Simulation summary

Formula	Space group	Case	Method	Remark	Result
4H-SiC	P63mc	Ge on Si's site next to a vacancy of C, on the hexagonal site of Si and the quasi-cubic site of C, net spin 1 μB at charge +1 and 0 μB at charge 0	HISS	this method missed its lab check	(+/0) defect level above the top of the valence band 2.07 eV; (+/0) defect level below the bottom of the conduction band 1.61 eV
TaB2	P6/mmm	Si migration by the interstitial mechanism	optB86b-vdW on r2SCAN geometries	not checked against measurements	energy of the true interstitial relative to the lowest-energy configuration, in which it occupies a host site 3.06 eV
amorphous Ga2O3	-	O atom (bonded to 3 Ga; 2.11 Å from the defect) at interstitial H (charge +1; as a hydroxyl; nearest metals Ga at 2.4 Å, Ga at 2.5 Å, Ga at 2.7 Å, Ga at 3.0 Å and Ga at 3.5 Å)	HSE06 on r2SCAN geometries	such values missed their lab check; a learned potential made the glass; includes a lasting rearrangement of the glass	¹⁷O quadrupolar coupling constant C_Q -4.23 MHz
second intermediate in the aqueous cleavage of the Si-P bond of SiH2(OH)-PH2 (a cluster model of phosphorus-doped silicon) by OH⁻ with N(CH3)4⁺	-	3 further explicit waters, etchant at 1 mol/L, its parts already together, associative path; at this point: with the bond broken and a new group on the center	B3LYP-D4/C-PCM	-	d(Si–P) for the bond to the leaving group 4.099 Å
ordered Hf<sub>0.5</sub>Zr<sub>0.5</sub>O<sub>2</sub>	#7	Y-C pair (YHf–CO), polar orthorhombic phase, Hf and Zr in alternate (001) planes, charge 0, spin 1/2, on the O site with 2 Hf and 2 Zr at a mean 2.19 Å, about C1 symmetry, nucleus: Zr with 7 O at 1.99 to 2.28 Å, 4.54 Å from the atom with the most spin	DD-PBE0 on HSE06 geometries	this charge is never the stable one; the isotropic part is numerically unsure by about 3 MHz; the isotropic part lacks core polarization	a<sub>iso</sub>(⁹¹Zr) -5.80 MHz
Co2Si	Pnma	randomly placed Si vacancies, 6.2 per 100 lattice sites, or 19% of the Si sites, begun with parallel moments, atoms at rest, averaged over directions, two spin channels in parallel	PBEsol + Kubo-Greenwood	may be somewhat high, as the method gives the perfect crystal a resistivity too; spin mixing could raise it; unreliable and perhaps mostly an artifact, as the method gives even the perfect crystal a sizable resistivity; the host has few or slow carriers, so it may be off severalfold; any ferromagnetism of this host is weak, and may not be real; not fully relaxed	residual resistivity ρ<sub>0</sub> 117 μΩ·cm; residual resistivity per unit defect concentration 19 μΩ cm per % of sites
InN (11-20) surface, otherwise clean	-	reaction H2O(g) + CH3* → OH* + CH4(g) (exchange with a surface group; the molecule's H atom bonds to the surface group's C atom, and the rest of the molecule stays on the surface) at a surface In atom, adjacent N-H group, surface supercell of 1.40 nm²	r2SCAN+rVV10	-	d(H–C) at the TS (bond formed) 1.34 Å; R(O-H) in the transition-state geometry, bond broken 1.35 Å; R(In-C) in the transition-state geometry, bond broken 2.37 Å; lower bound on the imaginary frequency of the transition state 1192 cm⁻¹
bare GaN(10-10) surface	-	C atom (in C4H10AlO; bonded to 3 H and Al) of reacted AlMe2(OiPr) (split into C4H10AlO (on Ga and N) and CH3 (on Ga)), adsorbed at an areal density of 1.01/nm²	r2SCAN+rVV10	other products may be lower	shortest C-H bond distance 1.09 Å; longest C–H bond 1.10 Å; interatomic distance between bonded C and Al atoms 1.95 Å; z coordinate relative to the highest non-hydrogen atom of the slab without adsorbate 3.1 Å
excess chlorine atom in a-Ta<sub>50</sub>N<sub>32</sub>O<sub>18</sub>	-	in one cell, at the most stable site, with nearby atoms Ta 2.45, Ta 2.47, Ta 2.60, O 2.68, O 2.70, O 2.79, O 2.80 Å away, without zero-point energy	r²SCAN	not checked against measurements; a cell of the glass isn't fully settled; a most stable site has a host atom moved to another place, and a lower one may have been missed; a learned potential made the glass	ΔE<sub>sol</sub> per atom from Cl<sub>2</sub>(g) at the lowest-energy site -1.86 eV
NO(ads) on O-precovered Rh(111) with an O areal density of 9.9 × 10^14 cm⁻²	-	surface cell area 1.01 nm²	RPBE//rev-vdW-DF2	the same calculation in rev-vdW-DF2 missed its lab check on clean surfaces; the layer rearranges into a higher form than its reference, and a lower one may exist; the search may have missed a lower arrangement of the layer	adsorption energy E<sub>ads</sub> (negative = bound) -0.97 eV; adsorption energy penalty vs. the clean surface (positive = weaker binding) 1.03 eV
(0001)-oriented wurtzite Al<sub>0.67</sub>Sc<sub>0.33</sub>N between short-circuited titanium-terminated TiN(111) electrodes	-	8 cation planes thick, ordered alloy with zigzag chains of the rarer cation, rock-salt TiN strained to fit the film, abrupt single-domain model, with 1 N removed and 1 O added for each outermost cation at its top interface, polarized toward the top interface, at the interface that the polarization points away from	r2SCAN+rVV10	not checked against measurements; the electrode is strained by up to 5.6%	number of contacts from film N to electrode Ti, normalized by interface area 25.3 per nm²; length of the shortest contact between nitrogen in the film and titanium in the electrode 2.26 Å; average N–Ti contact length (N in the film, Ti in the electrode) 2.32 Å; number of contacts from film Al to electrode Ti, normalized by interface area 14.5 per nm²; length of the shortest contact between aluminum in the film and titanium in the electrode 2.62 Å; average Al–Ti contact length (Al in the film, Ti in the electrode) 2.86 Å
NiSi2	Fm-3m	Mn on Ni's site	PBEsol on r2SCAN geometries	not checked against measurements	defect formation energy of dissolved Mn, chemical potentials fixed by bulk Mn and bulk Ni -0.47 eV
non-crystalline Ga-Zn oxide of metal composition Ga:Zn = 1:2	-	Zn atom (bonded to 5 O; to 4 O without the defect; 3.55 Å from the defect) at an O vacancy (charge +2; the missing O was bonded to 2 Ga and 2 Zn; nearest metals Zn at 2.1 Å, Ga at 2.2 Å, Ga at 2.5 Å, Zn at 2.6 Å and Zn at 3.1 Å)	HSE06 on r2SCAN geometries	such values missed their lab check; a learned potential made the glass; includes a lasting rearrangement of the glass	nuclear quadrupole coupling constant C_Q of ⁶⁷Zn 24.5 MHz
non-crystalline Ga-Zn oxide of metal composition Ga:Zn = 1:1	-	O atom (bonded to 3 Ga and 1 Zn; 3.43 Å from the defect) at interstitial H (charge +1; as a hydroxyl; nearest metals Ga at 2.4 Å, Ga at 2.4 Å, Zn at 2.5 Å, Zn at 2.6 Å and Zn at 2.9 Å)	r²SCAN	such values missed their lab check; a learned potential made the glass; the sign means little, as η is near 1	¹⁷O quadrupolar coupling constant C_Q 3.12 MHz; asymmetry parameter η of the electric field gradient tensor 0.99
Pd at a Σ = 19 (116)[1-10] symmetric tilt GB in body-centred cubic Mo	-	areal solute density 1/0.61 nm⁻²	PBEsol	only its sign in r2SCAN was checked against measurements	free-surface minus interface segregation energy per solute atom (Rice-Wang, negative = embrittling), with the most stable site on either fracture surface -0.73 eV
α-cristobalite SiO<sub>2</sub>(101) with 4.9 Q³ silanols/nm²	-	N atom (in C7H12NOZr; bonded to 2 C and Zr) of the adsorbed product of the step O-Zr(C5H5)(NMe2)2* + H2O → O-Zr(C5H5)(NMe2)(OH)* + HNMe2 (earlier: ZrCp(NMe2)3 binds at O-H and loses NMe2 as HNMe2), adsorbed at an areal density of 0.61/nm²	HSE06 ΔSCF on r2SCAN+rVV10 geometries	not checked against measurements; the product may have lower forms	N 1s CLS relative to gas-phase ZrCp(NMe2)3 reference (N bonded to 2 C and Zr, mean over 3 atoms) 0.66 eV